MnP-type nickel monosilicide, at 10 GPa
functional: DFT-PBEsol
N(E) within ~0.2 eV of EF: 0.232 states/eV per atom

hexagonal MoHfN2 in No. 187
functional: DFT-PBE
remark: doubtful: the average over energy may be far from the value at the Fermi level itself, and can even change the other way
N(E) within ~0.2 eV of EF: 0.633 states/eV per atom

Sr2TiVO6 in P4/mmm
functional: DFT-r2SCAN
N(E) within ~0.2 eV of EF: 0.182 states/eV per atom
electron spin polarization in an energy window around EF: 99.46 %
max. atomic spin moment ms: 0.982 μB

trigonal In2NSb in No. 156
functional: DFT-PBE
N(E) within ~0.2 eV of EF: 0.375 states/eV per atom

FeCo3PtNi3 in P4mm, +2% uniaxial strain along [001], other dimensions held
functional: DFT-PBE
N(E) within ~0.2 eV of EF: 1.065 states/eV per atom
electron spin polarization in an energy window around EF: -67.05 %
max. atomic spin moment ms: 2.811 μB
strain energy Es: 3.823 meV atom⁻¹
uniaxial stress (tension positive): 5.383 GPa

PtSe in F-43m
functional: GFN1-xTB (tight binding)
N(E) within ~0.2 eV of EF: 0.926 states/eV per atom
average vF: 5.620 10⁵ m/s
total energy with respect to the P42/m structure: 515.1 meV atom⁻¹

cubic chromium dihydride in No. 225
functional: DFT-PBE
remark: not the ground state; doubtful
N(E) within ~0.2 eV of EF: 0.565 states/eV per atom

Ni2GeSi in Pmc21, -1% uniaxial strain along [010]
functional: DFT (LDA)
N(E) within ~0.2 eV of EF: 0.265 states/eV per atom

TiPt3Si3Ge in Pm, -2% uniaxial strain along [010]
functional: DFT-PBEsol
N(E) within ~0.2 eV of EF: 0.563 states/eV per atom
strain energy Es: 2.169 meV atom⁻¹
uniaxial stress (tension positive): -2.116 GPa

hexagonal AuScGe in No. 186, at 5 GPa
functional: DFT-PBE
remark: doubtful
N(E) within ~0.2 eV of EF: 0.185 states/eV per atom

monoclinic SnSi2CGe2 in No. 8, +2.4% biaxial strain in the (001) plane
functional: DFT-r2SCAN
remark: doubtful
N(E) within ~0.2 eV of EF: 0.108 states/eV per atom

gold
functional: DFT-PBE
N(E) within ~0.2 eV of EF: 0.291 states/eV per atom
average vF: 13.29 10⁵ m/s
GH: 18.62 GPa
VRH Young's modulus: 53.49 GPa
c11: 154.9 GPa
c12: 133.0 GPa
expt.: shear modulus 28 GPa (fcc, polycrystal), Young's modulus 80 GPa (fcc, 298 K), C11 186 GPa (single crystal, 298 K, adiabatic), C12 162.8 GPa (A1, single crystal, 298 K, adiabatic)

cubic Pt2CoFe in No. 225
functional: DFT-PBEsol
remark: not the ground state
N(E) within ~0.2 eV of EF: 1.451 states/eV per atom
average vF: 2.471 10⁵ m/s
electron spin polarization in an energy window around EF: -82.13 %
max. atomic spin moment ms: 2.991 μB

hexagonal InCuAgPd3 in No. 187, at 2.5 GPa
functional: WC
N(E) within ~0.2 eV of EF: 0.367 states/eV per atom

Fe4PbSi3 in R3
functional: DFT (LDA)
N(E) within ~0.2 eV of EF: 1.044 states/eV per atom
electron spin polarization in an energy window around EF: -47.62 %
max. atomic spin moment ms: 1.268 μB

Ga3AlN3Sb in P3m1, +3% biaxial strain in the (0001) plane
functional: DFT (LDA)
N(E) within ~0.2 eV of EF: 0.130 states/eV per atom